Calculated properties

| Compound | System | Method | Remark | Quadrupole coupling C_Q of ¹⁷O [MHz] |
|---|---|---|---|---|
| amorphous InGaZnO4 of low density (5.24 g/cm³) | O atom (bonded to 3 In and 1 Ga; 3.10 Å from the defect) at an O vacancy holding one H (charge +1; as H on metal; the missing O was bonded to 1 In, 1 Ga and 1 Zn; nearest metals Zn at 1.9 Å, In at 2.2 Å, Zn at 2.7 Å, Ga at 2.9 Å and In at 3.2 Å) | HSE06 on r2SCAN geometries | such values missed their lab check; a learned potential made the glass | -3.58 |